## trigonal LaYO3 (lanthanum yttrium oxide) in P3m1, -1.2% isotropic strain within the (0001) plane
rev-vdW-DF2 results
computed Eg: 4.06 eV